DFT results

Compound	Space group	Functional	Remark	Net moment [μB per atom]
Pb$_4$Bi$_5$Te$_5$	Imm2	r²SCAN+rVV10	-	0.00
Te4S2O13	Pm	r²SCAN+D4	-	0.00
Rb$_4$KAu$_2$Br$_3$	P4/mmm	r²SCAN+rVV10	-	0.00
Li$_2$GdScNb$_{20}$O$_{32}$	P1	HSE06	the magnetic order is undecided	0.12
RuMo$_{17}$S$_{36}$	Amm2	HSE06+D3	-	0.00
La$_5$ON$_4$	I4/m	PBEsol	-	0.00
Nb3IrB4	Pmmm	r2SCAN	-	0.00
LiCuZnSiS4	P-421m	r2SCAN	-	0.00
Cu2FeI4	I-4	r²SCAN+rVV10	-	0.00
CaRh$_2$Ga$_2$	I4/mmm	r2SCAN	-	0.00
ScHfZr$_3$C$_4$Sb	P6$_3$mc	r2SCAN	-	0.00
Sc$_2$WO$_6$	P4$_2$/mnm	r2SCAN	-	0.00
Ni$_{37}$Ir$_2$O$_{40}$	P-1	r²SCAN+U	-	0.03
CaLaNi$_4$Si$_4$	Cmmm	r2SCAN	-	0.00
BaV$_2$WO$_6$	P-62m	r2SCAN	-	0.00
MgGa$_4$SnTe$_4$I$_4$	P3m1	r2SCAN	-	0.00
AsTeSe2	P1	r²SCAN+rVV10	-	0.00
Hf$_5$Ta$_2$TlPbB$_{10}$	P3m1	r2SCAN	-	0.00
H$_2$Si$_2$O$_3$	P321	r²SCAN+D4	-	0.00
CaB$_2$O$_4$(II)	-	r2SCAN	-	0.00
Ta2MnCo3	R-3m	r2SCAN	the magnetic order is undecided	0.61
ZnTa$_3$S$_6$	P6$_3$/mcm	PBEsol	-	0.00
WTe$_2$S$_2$O$_{15}$	Cc	r²SCAN+D4	-	0.00
NaSbS$_2$	R-3m	r²SCAN+rVV10	-	0.00